Computed values

Al(OH)2Br·2H2O [C2/c] | r²SCAN+rVV10 | Br quadrupolar coupling magnitude: 22.4 MHz | highest-frequency Br NQR line: 12.3 MHz
CsNa2Pb2Br7 [I4/mmm] | r²SCAN+rVV10 | Na quadrupolar coupling magnitude: 0.067 MHz | highest-frequency Na NQR line: 0.033 MHz | Vzz(Pb): -2.70 ×10²¹ V/m² | EFG asymmetry (Pb): 0.00
Rh2CuAl4 [P4/mmm] | r²SCAN | Al quadrupolar coupling magnitude: 3.58 MHz | highest-frequency Al NQR line: 1.00 MHz
Ba2MgGa4Sn3 [P-4m2] | r²SCAN | Mg quadrupolar coupling magnitude: 3.67 MHz | highest-frequency Mg NQR line: 1.10 MHz